DFT results

monoclinic KLiPO$_{3}$F·H$_{2}$O [P2$_{1}$/c, no. 14] / r²SCAN / rms displacement at 298 K (K, a): 0.147 Å / rms displacement at 298 K (K, b): 0.143 Å / rms displacement at 298 K (K, c): 0.141 Å / rms displacement at 298 K (Li, a): 0.127 Å / rms displacement at 298 K (Li, b): 0.132 Å / rms displacement at 298 K (Li, c): 0.126 Å
Sr2PbO4 [Pbam] / r²SCAN / rms displacement at 298 K (O, a): 0.084 Å / rms displacement at 298 K (O, b): 0.087 Å / rms displacement at 298 K (O, c): 0.086 Å
monoclinic lithium iron fluoride (Li$_{2}$FeF$_{5}$) [C2/c, no. 15] / r2SCAN+U / rms displacement at 298 K (F, a): 0.118 Å / rms displacement at 298 K (F, b): 0.106 Å / rms displacement at 298 K (F, c): 0.114 Å
Cs3ZnBr5 [I4/mcm] / r2SCAN+rVV10 / rms displacement at 298 K (Cs, c): 0.179 Å / rms displacement at 298 K (Cs, perpendicular to c): 0.170 Å / rms displacement at 298 K (Zn, c): 0.141 Å / rms displacement at 298 K (Zn, perpendicular to c): 0.164 Å / rms displacement at 298 K (Br, c): 0.177 Å / rms displacement at 298 K (Br, perpendicular to c): 0.183 Å